DFT results

Compound, Space group, System, Method, Result, experimental value
chalcostibite CuSbS2, -, +0.5% axial strain in the [001] direction, r2SCAN meta-GGA, calculated direct band gap 1.000 eV, "unstrained CuSbS2 (Pnma): smallest direct gap 1.6 eV (300 K, optical absorption)"
CrCo3, Pm-3m, -, r2SCAN-L, volume per atom 10.3 Å3/atom, -